DFT results

| crystal | system | method | remark | result |
|---|---|---|---|---|
| bare Ru(0001) | surface Ru atom (bonded to 9 Ru, and to N and Ti of the adsorbate; 0.2 Å above the adsorbate-free surface's top heavy atom) beside intact adsorbed Ti(NMe2)4, coverage 0.99 per nm² | RPBE ΔSCF on r²SCAN+rVV10 geometries | its lab check passed, but had no case like this | core-level Ru 3d5/2 binding energy (from the Fermi level, calibrated to one measured line) 279.81 eV; core-level Ru 3d5/2 binding-energy shift (relative to the substrate's own line) -0.18 eV |
| RuAl(110) (clean surface) | surface Ru atom (bonded to 6 Al and 4 Ru, and to F of the adsorbate; level with the adsorbate-free surface's top heavy atom; one of 4 alike) beside reacted NF3 (split into N (on Al and Ru) and 3 × F (on Al and Ru)), coverage 1.00 per nm² | RPBE ΔSCF on r²SCAN+rVV10 geometries | its lab check passed, but had no case like this; its calibration, in a metal, may not carry over; other products may be lower | core-level Ru 3d5/2 binding energy (from the Fermi level, calibrated to one measured line) 278.51 eV |